Calculated properties

r2SCANh run on BiCu15Ge7MgS32Zn8 in P-4 finished: density = 4.42 g/cm³, energy above competing phases = 26 meV/atom
DFT (r2SCAN) run on OsSeTe in P213 finished: density = 10.99 g/cm³, energy above competing phases = 25 meV/atom, cohesive energy = 4.47 eV/atom
r2SCAN+rVV10 run on I12NaRuSc6 in R-3 finished: density = 4.80 g/cm³, energy above competing phases = 13 meV/atom, cohesive energy = 3.82 eV/atom
DFT (r2SCAN) run on Au2GeP3 in P2/c finished: density = 8.01 g/cm³, energy above competing phases = 32 meV/atom, cohesive energy = 3.61 eV/atom, states at Fermi level = 0.29 per eV per atom
DFT (r2SCAN) run on C2TeZr3 in P63/mmc finished: density = 7.17 g/cm³, cohesive energy = 6.78 eV/atom, states at Fermi level = 0.17 per eV per atom
r2SCAN+rVV10 run on BeP2Si in Pna21 finished: density = 2.47 g/cm³, energy above competing phases = 13 meV/atom, cohesive energy = 4.40 eV/atom
DFT (r2SCAN) run on Ag3LaO4 in Pm-3n finished: density = 7.64 g/cm³, energy above competing phases = 66 meV/atom, cohesive energy = 4.23 eV/atom, states at Fermi level = 0.38 per eV per atom
DFT (r2SCAN) run on As4BeCdSi2 in I-4 finished: density = 4.64 g/cm³, energy above competing phases = 44 meV/atom, cohesive energy = 3.42 eV/atom
r2SCAN+rVV10 run on CrSn4O11 in P-1 finished: density = 5.68 g/cm³, energy above competing phases = 93 meV/atom, cohesive energy = 4.86 eV/atom
DFT (r2SCAN) run on Al33Co14Ti12 in R3m finished: density = 4.67 g/cm³, energy above competing phases = 45 meV/atom, cohesive energy = 4.56 eV/atom, states at Fermi level = 0.50 per eV per atom
r2SCAN+rVV10 run on CdZnI4 in P-3m1 finished: density = 5.24 g/cm³, energy above competing phases = 91 meV/atom, cohesive energy = 2.07 eV/atom
DFT (r2SCAN) run on ZrCoNi4 in F-43m finished: density = 8.61 g/cm³, energy above competing phases = 29 meV/atom, cohesive energy = 5.12 eV/atom, states at Fermi level = 0.62 per eV per atom
r2SCAN+rVV10 run on O6WZn3 in Pa-3 finished: density = 6.62 g/cm³, energy above competing phases = 77 meV/atom, cohesive energy = 4.95 eV/atom
DFT (r2SCAN) run on Li3Pt(OH)S2 in Immm finished: density = 3.69 g/cm³, energy above competing phases = 99 meV/atom, cohesive energy = 3.91 eV/atom
r2SCAN+rVV10 run on In2SSe in Pmn21 finished: density = 5.60 g/cm³, energy above competing phases = 15 meV/atom, cohesive energy = 3.42 eV/atom
DFT (r2SCAN) run on CLa5Sn3 in P63/mcm finished: density = 6.41 g/cm³, energy above competing phases = 47 meV/atom, cohesive energy = 4.87 eV/atom, states at Fermi level = 0.74 per eV per atom
r2SCAN+rVV10 run on zinc-blende magnesium telluride finished: density = 3.78 g/cm³, energy above competing phases = -492 meV/atom, cohesive energy = 3.19 eV/atom [observed: MgTe (phase not stated): cohesive energy 571 kJ/mol (heats of formation); MgTe (wurtzite, P63mc): density 3.86 g/cm³ (calculated density)]
DFT (r2SCAN) run on Ba3SeSi4 in I4/mcm finished: density = 4.08 g/cm³, energy above competing phases = -13 meV/atom, cohesive energy = 4.37 eV/atom
SCAN run on Nb2O7Sn2 in Cc finished: density = 5.75 g/cm³
DFT (r2SCAN) run on CdP2S2Ta3 in P-62m finished: density = 8.93 g/cm³, energy above competing phases = 11 meV/atom, cohesive energy = 5.69 eV/atom, states at Fermi level = 0.23 per eV per atom
DFT (r2SCAN) run on KO24Si8V6 in C2/m finished: density = 3.42 g/cm³, cohesive energy = 6.25 eV/atom, states at Fermi level = 0.273 per eV per atom
DFT (r2SCAN) run on BeCl6Pd in P1 finished: density = 2.72 g/cm³, energy above competing phases = 20 meV/atom, cohesive energy = 2.87 eV/atom
DFT (r2SCAN) run on Eu3GaO in P21/m finished: density = 7.39 g/cm³, energy above competing phases = 59 meV/atom, cohesive energy = 3.86 eV/atom, states at Fermi level = 0.94 per eV per atom
DFT (r2SCAN) run on BaLaCuZnSi2 in P3m1 finished: density = 5.32 g/cm³, energy above competing phases = 16 meV/atom, cohesive energy = 4.00 eV/atom, states at Fermi level = 0.31 per eV per atom